crystal, symmetry, method, result
Al3ZnZr2, R-3m, r²SCAN, Zr 4d projected DOS at the Fermi level (states/eV per Zr atom) 1.01; Zn 3d projected DOS at the Fermi level (states/eV per Zn atom) 0.013; Al 3p projected DOS at the Fermi level (states/eV per Al atom) 0.081
IrScSb, F-43m, r²SCAN, Sc 3d projected DOS at the Fermi level (states/eV per Sc atom) 0.90; Ir 5d projected DOS at the Fermi level (states/eV per Ir atom) 0.67; Sb 5s projected DOS at the Fermi level (states/eV per Sb atom) 0.024; Sb 5p projected DOS at the Fermi level (states/eV per Sb atom) 0.65
Ni5BaP2, Immm, r²SCAN, Ba 5d projected DOS at the Fermi level (states/eV per Ba atom) 0.38; Ni 3d projected DOS at the Fermi level (states/eV per Ni atom) 0.77; P 3p projected DOS at the Fermi level (states/eV per P atom) 0.47
NiHfSc2, Cmcm, r²SCAN, Sc 3d projected DOS at the Fermi level (states/eV per Sc atom) 0.90; Hf 5d projected DOS at the Fermi level (states/eV per Hf atom) 1.01; Ni 3d projected DOS at the Fermi level (states/eV per Ni atom) 0.51
Tb3WB7, Cmcm, r²SCAN, Tb 5d projected DOS at the Fermi level (states/eV per Tb atom) 0.22; W 5d projected DOS at the Fermi level (states/eV per W atom) 0.30; B 2p projected DOS at the Fermi level (states/eV per B atom) 0.056
ZnPdY2, P4/mmm, r²SCAN, Y 4d projected DOS at the Fermi level (states/eV per Y atom) 0.75; Pd 4d projected DOS at the Fermi level (states/eV per Pd atom) 0.17; Zn 3d projected DOS at the Fermi level (states/eV per Zn atom) 0.012
InAuCe, P-62m, r²SCAN, Ce 5d projected DOS at the Fermi level (states/eV per Ce atom) 0.60; Ce 4f projected DOS at the Fermi level (states/eV per Ce atom) 0.27; Au 5d projected DOS at the Fermi level (states/eV per Au atom) 0.045; In 5s projected DOS at the Fermi level (states/eV per In atom) 0.019; In 5p projected DOS at the Fermi level (states/eV per In atom) 0.34
ordered Ba0.5Sr0.5PtGa, P-3m1, r²SCAN, Ba 5d projected DOS at the Fermi level (states/eV per Ba atom) 0.51; Sr 4d projected DOS at the Fermi level (states/eV per Sr atom) 0.37; Pt 5d projected DOS at the Fermi level (states/eV per Pt atom) 0.22; Ga 4s projected DOS at the Fermi level (states/eV per Ga atom) 0.053; Ga 4p projected DOS at the Fermi level (states/eV per Ga atom) 0.72
IrNiTi2, Fm-3m, r²SCAN, Ti 3d projected DOS at the Fermi level (states/eV per Ti atom) 1.05; Ni 3d projected DOS at the Fermi level (states/eV per Ni atom) 0.77; Ir 5d projected DOS at the Fermi level (states/eV per Ir atom) 0.26
Al20Ti2Pr, Fd-3m, r²SCAN, Pr 5d projected DOS at the Fermi level (states/eV per Pr atom) 0.39; Ti 3d projected DOS at the Fermi level (states/eV per Ti atom) 0.55; Al 3p projected DOS at the Fermi level (states/eV per Al atom) 0.19
Bi3Ga3Y10, P-62m, r²SCAN, Y 4d projected DOS at the Fermi level (states/eV per Y atom) 0.64; Ga 4s projected DOS at the Fermi level (states/eV per Ga atom) 0.005; Ga 4p projected DOS at the Fermi level (states/eV per Ga atom) 0.15; Bi 6s projected DOS at the Fermi level (states/eV per Bi atom) 0.006; Bi 6p projected DOS at the Fermi level (states/eV per Bi atom) 0.054
Pt2RhLa, R-3m, r²SCAN, La 5d projected DOS at the Fermi level (states/eV per La atom) 0.38; La 4f projected DOS at the Fermi level (states/eV per La atom) 0.045; Rh 4d projected DOS at the Fermi level (states/eV per Rh atom) 0.87; Pt 5d projected DOS at the Fermi level (states/eV per Pt atom) 0.48
B2 CoHf, Pm-3m, r²SCAN, Hf 5d projected DOS at the Fermi level (states/eV per Hf atom) 0.47; Co 3d projected DOS at the Fermi level (states/eV per Co atom) 0.14
rock-salt ScSb, Fm-3m, r²SCAN+rVV10, Sc 3d projected DOS at the Fermi level (states/eV per Sc atom) 0.20; Sb 5s projected DOS at the Fermi level (states/eV per Sb atom) 0.001; Sb 5p projected DOS at the Fermi level (states/eV per Sb atom) 0.083
La6Al7, R-3m, r²SCAN, La 5d projected DOS at the Fermi level (states/eV per La atom) 0.75; La 4f projected DOS at the Fermi level (states/eV per La atom) 0.095; Al 3p projected DOS at the Fermi level (states/eV per Al atom) 0.22
ReAg6Br12, R-3, r²SCAN+rVV10, Ag 4d projected DOS at the Fermi level (states/eV per Ag atom) 0.31; Re 5d projected DOS at the Fermi level (states/eV per Re atom) 0.83; Br 4p projected DOS at the Fermi level (states/eV per Br atom) 0.36
Sc6BiS3, P21/m, r²SCAN, Bi 6s projected DOS at the Fermi level (states/eV per Bi atom) 0.015; Bi 6p projected DOS at the Fermi level (states/eV per Bi atom) 0.23; Sc 3d projected DOS at the Fermi level (states/eV per Sc atom) 0.74; S 3p projected DOS at the Fermi level (states/eV per S atom) 0.039
Zn2AuHf, P4/mmm, r²SCAN, Hf 5d projected DOS at the Fermi level (states/eV per Hf atom) 1.59; Au 5d projected DOS at the Fermi level (states/eV per Au atom) 0.16; Zn 3d projected DOS at the Fermi level (states/eV per Zn atom) 0.015
CuHg2InS4, Pmn21, r²SCAN, Cu 3d projected DOS at the Fermi level (states/eV per Cu atom) 0.010; Hg 5d projected DOS at the Fermi level (states/eV per Hg atom) 0.00; In 5s projected DOS at the Fermi level (states/eV per In atom) 0.00; In 5p projected DOS at the Fermi level (states/eV per In atom) 0.00; S 3p projected DOS at the Fermi level (states/eV per S atom) 0.003
Ir2RuLa5, Cm, r²SCAN, La 5d projected DOS at the Fermi level (states/eV per La atom) 0.50; La 4f projected DOS at the Fermi level (states/eV per La atom) 0.044; Ru 4d projected DOS at the Fermi level (states/eV per Ru atom) 0.17; Ir 5d projected DOS at the Fermi level (states/eV per Ir atom) 0.089
Pt4EuB, P6/mmm, r²SCAN, Eu 5d projected DOS at the Fermi level (states/eV per Eu atom) 0.13; Eu 4f projected DOS at the Fermi level (states/eV per Eu atom) 3.31; Pt 5d projected DOS at the Fermi level (states/eV per Pt atom) 0.48; B 2p projected DOS at the Fermi level (states/eV per B atom) 0.16
Ag2YSi2, I4/mmm, r²SCAN, Y 4d projected DOS at the Fermi level (states/eV per Y atom) 0.38; Ag 4d projected DOS at the Fermi level (states/eV per Ag atom) 0.042; Si 3p projected DOS at the Fermi level (states/eV per Si atom) 0.19
Bi2Zr6Sb, P-62m, r²SCAN, Zr 4d projected DOS at the Fermi level (states/eV per Zr atom) 1.17; Bi 6s projected DOS at the Fermi level (states/eV per Bi atom) 0.012; Bi 6p projected DOS at the Fermi level (states/eV per Bi atom) 0.11; Sb 5s projected DOS at the Fermi level (states/eV per Sb atom) 0.008; Sb 5p projected DOS at the Fermi level (states/eV per Sb atom) 0.10
Sn2Ni2Sr2N, C2/m, r²SCAN, Sr 4d projected DOS at the Fermi level (states/eV per Sr atom) 0.31; Ni 3d projected DOS at the Fermi level (states/eV per Ni atom) 0.55; Sn 5s projected DOS at the Fermi level (states/eV per Sn atom) 0.042; Sn 5p projected DOS at the Fermi level (states/eV per Sn atom) 0.44; N 2p projected DOS at the Fermi level (states/eV per N atom) 0.36